Calculations on a surface Al atom (bonded to 3 O, and to C of the adsorbate; 0.3 Å above the adsorbate-free surface's top heavy atom) beside intact adsorbed Pt(MeCp)Me3 on pristine (0001) facet of α-phase Al2O3 (coverage 0.73 per nm²) with r2SCAN ΔSCF on r2SCAN+rVV10 geometries (remark: its lab check passed, but had no case like this; its calibration, in a metal, may not carry over) yield a BE(Al 2p3/2) relative to E_vac of the surface prior to adsorption (single-line experimental calibration) of 78.14 eV. Calculations on the etch step (*O)Si(OH)3 + H2O(g) → *OH + Si(OH)4(g) (H2O breaking the last Si-O back bond; once the site has reacted with 1 H2O) on α-quartz SiO2(0001) surface with 9.7 geminal OH groups per nm² (1.44 nm² cell) with transition-state theory on HSE06-D3(BJ)//r2SCAN+rVV10 with a ωB97M-V cluster correction (remark: r2SCAN+rVV10 missed its lab check on barriers; a higher saddle may lie on the way; the products lie above the transition state) yield a log₁₀[r(1 Torr, 25 °C)/s⁻¹] for reaction from the gas phase (r per free site) of -13.2, a log₁₀[r(1 Torr, 250 °C)/s⁻¹] for reaction from the gas phase (r per free site) of -7.0, a log₁₀[r(1 Torr, 600 °C)/s⁻¹] for reaction from the gas phase (r per free site) of -3.6, a log10 of the forward rate constant (s⁻¹) at 25 °C, starting from the adsorbed reactant of -11.9, a log10 of the forward rate constant (s⁻¹) at 250 °C, starting from the adsorbed reactant of -1.6 and a log10 of the forward rate constant (s⁻¹) at 600 °C, starting from the adsorbed reactant of 3.8. With HSE06 on r2SCAN+rVV10 geometries, we obtain for Nb/N co-substituted polar orthorhombic Hf0.5Zr0.5O2, Nb at 12.5% of the cation sublattice and N at 6.25% of the anion sublattice (stress-free, one quasi-random Hf14Zr14Nb4O60N4 cell, lowest unconstrained path found for polarization reversal in 32 formula units) a calculated Eg (at the transition state) of 3.91 eV. Calculations on an In atom (neighbours O at 2.11, 2.13, 2.20, 2.33 and 2.34 Å; H at 1.81 Å; nearest metal Ga at 2.97 Å; 1.81 Å from the defect) at an O vacancy holding two H (charge 0; as two H on metals; the missing O was bonded to 3 In and 1 Zn; nearest metals Zn at 2.1 Å, In at 2.2 Å, In at 2.3 Å, In at 2.5 Å and Zn at 3.1 Å) in amorphous InGaZnO_x (In/Ga/Zn molar ratio 4/2/3) with LAK on r2SCAN geometries (remark: such values missed their lab check, which had only other elements; a learned potential made the glass) yield a C_Q (e²qQ/h) of ¹¹⁵In of -286 MHz and a quadrupolar asymmetry parameter ηQ of 0.85. Calculations on the anti-phase boundary on the (110) plane in cubic gallium(III) antimonide (GaSb) (No. 216) with HSE06 on r2SCAN geometries (remark: not checked against measurements) yield a fault energy per unit area of 213 mJ/m². With detailed balance with unit sticking on RPBE//rev-vdW-DF2, we obtain for RuO2 adsorbed on Al-terminated RuAl(100) (remark: the same calculation in rev-vdW-DF2 missed its lab check on binding energies) a log10 of the thermal desorption rate constant k_des in s⁻¹ at 200 °C of -39.1, a log10 of the thermal desorption rate constant k_des in s⁻¹ at 300 °C of -29.3 and a log10 of the thermal desorption rate constant k_des in s⁻¹ at 400 °C of -22.4. With r2SCAN + Boltzmann transport with a constant mean free path, we obtain for hexagonal Nb5Ga4 (No. 193) (r2SCAN structure) (remark: not checked against measurements) a transverse Lorentz-force magnetoresistance Δρ/ρ (mean over three axes, B × MFP = 100 T nm) of 4.8 %, a transverse Lorentz-force magnetoresistance Δρ/ρ (mean over three axes, B × MFP = 1000 T nm) of 86 %, an orbital Δρ/ρ (B ∥ I, three-axis average, Bℓ = 100 T nm) of 2.4 % and an orbital Δρ/ρ (B ∥ I, three-axis average, Bℓ = 1000 T nm) of 27 %. Calculations on the reaction Ta(N(CH3)2)3N* + H* → Ta(N(CH3)2)2N* + HN(CH3)2* on N-terminated ε-TaN(10-11) with rev-vdW-DF2 (remark: this method missed its lab check; a lower path, on which other bonds change too, may exist) yield a reaction barrier referenced to the separately adsorbed reactants of 2.22 eV. With r2SCAN-D4//PBE0-D3(BJ), we obtain for the gas-phase reaction CaCp2 → CaCp + Cp (remark: not checked against measurements) a bond dissociation enthalpy (BDE) at 298 K of 382.3 kJ/mol. Calculations on a free-standing (011) film of 16 cation layers cut from monoclinic (P21/c) Hf0.5Zr0.5O2 (Hf and Zr in alternate planes, bare) with r2SCAN+rVV10 (remark: not checked against measurements) yield an effective CN in cation plane 7, counted from the surface of higher vacuum energy of 6.8, an effective CN in cation plane 8, counted from the surface of higher vacuum energy of 6.7, an effective CN in cation plane 9, counted from the surface of higher vacuum energy of 6.7, an effective CN in cation plane 10, counted from the surface of higher vacuum energy of 6.8, an effective CN in cation plane 11, counted from the surface of higher vacuum energy of 6.7 and an effective CN in cation plane 12, counted from the surface of higher vacuum energy of 6.8. Calculations on an O atom (bonded to 1 In, 1 Ga and 1 Zn; 2.97 Å from the defect) at an O vacancy (charge 0; the missing O was bonded to 1 In, 1 Ga and 2 Zn; nearest metals Ga at 1.7 Å, Zn at 1.8 Å, Zn at 2.3 Å, In at 2.4 Å and Zn at 3.2 Å) in glassy InGaZnO4 with r2SCAN (remark: not checked against measurements; a learned potential made the glass; with the core hole its sign may differ) yield an initial-state O 1s binding energy relative to the average for oxygen in the defect-free film of 0.01 eV and an initial-state chemical shift of the O 1s XPS binding energy from the same atom's defect-free value of 0.03 eV. With ωB97M-V/C-PCM//B3LYP-D4, we obtain for Ge–Sn bond oxidation by peracetic acid in water (GeF3–SnH3 cluster model of GeSn) (3 further explicit waters, etchant at 1 mol/L, multistep oxidation) (remark: this method missed its lab check) a Δ‡G at 25 °C (greatest increase from the reactants or any preceding local minimum, counting those off the path) of 72.3 kJ/mol and a log10 k (Eyring, per bond, k in s⁻¹, 25 °C, 1 M etchant) of 0.1. Calculations on an adlayer of hfac on Ir(111) (1.61 nm² cell, hfac: hexafluoroacetylacetonate) with r2SCAN+rVV10//rev-vdW-DF2 (remark: not checked against measurements; lies above a mixture of thinner and denser layers in rev-vdW-DF2) yield an average formation energy per adsorbate at a coverage of 1.2 nm⁻², relative to gas-phase H2O, CH4, HF and H2 of 8.84 eV. With r2SCAN, we obtain for an O atom (bonded to 3 Ga; 2.50 Å from the defect) at interstitial H (charge -1; as H on metal; nearest metals Ga at 1.5 Å, Ga at 1.8 Å, Ga at 3.0 Å, Ga at 3.1 Å and Ga at 3.2 Å) in a-Ga-Zn-O (cation ratio Ga:Zn = 5:1) (remark: such values missed their lab check; a learned potential made the glass; usually not the lowest form at this charge; the sign means little, as η is near 1) a C_Q (e²qQ/h) of ¹⁷O of 4.08 MHz and a quadrupolar asymmetry parameter ηQ of 0.92. Calculations on the O atom (of those within 4 Å) whose 1s level changes most at an O vacancy holding one H (charge +1) in amorphous InGaZnO_x (In/Ga/Zn molar ratio 1/3/2) with r2SCAN (remark: such values missed their lab check; a learned potential made the glass) yield a ¹⁷O NMR quadrupolar coupling magnitude abs(C_Q), averaged over 17 sites of 4.03 MHz, a 17-site minimum of the magnitude of C_Q = eQV_zz/h for O-17 of 1.35 MHz, a maximum absolute nuclear quadrupole coupling constant C_Q of oxygen-17 among 17 sites of 6.43 MHz, a 1σ spread in the magnitude of C_Q(¹⁷O) across 17 sites of 1.51 MHz, an unsigned ¹⁷O QCC (C_Q), avg. of the 5 O(2 Ga, 1 Zn) sites of 4.94 MHz and a size of the quadrupole coupling C_Q of ¹⁷O (mean over the 3 sites where it's bonded to 3 Ga) of 5.00 MHz. With r2SCAN+rVV10, we obtain for a shorted capacitor of tetragonal (P42/nmc) Hf0.5Zr0.5O2 (100) between Mo(110) electrodes (8 cation planes thick, ordered alloy, clamped to the polar phase's lattice, pseudocubic indices, fourfold axis in the plane along the polar phase's long axis, bcc Mo strained to fit the film, abrupt single-domain model) (remark: the same calculation in HSE06 missed its lab check) a mean of the top- and bottom-electrode barrier heights for electrons of 1.15 eV and a two-interface average hole barrier Φh of 3.65 eV. With DD-PBE0, we obtain for N_O in amorphous In-Zn oxide (In:Zn = 5:1) (at an O site originally bonded to Zn at 1.93 Å, In at 2.10 Å, In at 2.14 Å) (remark: a learned potential made the glass; not checked against measurements, and a related check on crystals missed; one site in one model) a (+/-) defect level below the bottom of the conduction band of 0.11 eV and a (+/-) defect level above the top of the valence band of 2.43 eV. Calculations on an m-ZrO2 (001) slab in vacuum (P21/c, 6 cation layers) (with 1 × (O replaced by 2 F) on each face per 27 Å² cell) with r2SCAN+rVV10 (remark: not checked against measurements) yield an effective co-ordination number of cation layer 1, counting inwards from each face and averaging the two of 5.9, an effective co-ordination number of cation layer 2, counting inwards from each face and averaging the two of 6.7 and an effective co-ordination number of cation layer 3, counting inwards from each face and averaging the two of 6.7. With LC-ωPBE-D3(BJ)/SMD//B3LYP-D4, we obtain for Si-H bond breaking by aqueous HF2⁻ etchant on silicon (Si(SiH3)(OH)2-H cluster model) (3 further explicit waters, etchant at 1 mol/L, associative path) (remark: this method missed its lab check) a Gibbs energy of activation at 25 °C taken as the largest increase from the reactants or any preceding minimum of 55.7 kJ/mol and a log10 k (Eyring, per bond, k in s⁻¹, 25 °C, 1 M etchant) of 3.0. Calculations on tungsten impurity at the (11-23)[1-100] symmetric tilt boundary in hexagonal close-packed ruthenium (one solute atom per 0.83 nm²) with r2SCAN (remark: not checked against measurements; the host has moments that may be an artifact) yield a ΔE_seg,FS from substitutional bulk Ru, minimum-energy site on either fracture surface, negative if bound of -0.30 eV. With r2SCAN molecular dynamics, we obtain for one impact of a neutral 35 eV Ar atom on rearranged form of amorphous Si3N4 with NH2 and NH (incident along the normal, aimed at a point 0.1 Å from the middle of the widest gap between the top atoms, on a line that passes 1.87 Å from H 2.1 Å below the top and 0.54 Å from N 3.1 Å below the top, slab at 0 K, depths below the host's highest atom, negative above it) (remark: the total energy wasn't well conserved; one trajectory, not a mean; a learned potential made the glass) a total kinetic energy of the slab atoms after 42.4 fs of 13.72 eV, a total kinetic energy of the slab atoms after 96.5 fs of 10.93 eV, a total kinetic energy of the slab atoms after 208.5 fs of 8.06 eV, a total kinetic energy of the slab atoms after 254.4 fs of 7.92 eV and a total kinetic energy of the slab atoms after 313.1 fs of 6.82 eV. Calculations on an O vacancy with added Cl near the interface of amorphous Al2O3 on amorphous InGaZnO4 (1.2 Å into the amorphous Al2O3 from interface 1) with r2SCAN (remark: one site in one model; shallow levels aren't counted; includes a wider rearrangement of the stack) yield an equilibrium charge state over the entire bandgap of amorphous InGaZnO4 of 1 e. With rev-vdW-DF2, we obtain for atomic Ni adsorbed on Al/Ni-terminated NiAl(110) precovered with 4.3 CN per nm² (0.94 nm² cell) (remark: this method missed its lab check on clean surfaces; the search may have missed a lower arrangement of the layer) a formation energy with solid elemental Ni as reference of -0.14 eV and a change in adsorption energy relative to the clean surface (positive = weaker binding) of -1.10 eV. With ωB97M-V without VV10//ωB97X-D3(BJ), we obtain for gaseous Co(EtCp) (name: (ethylcyclopentadienyl)cobalt) a μ_tot of 2.60 D.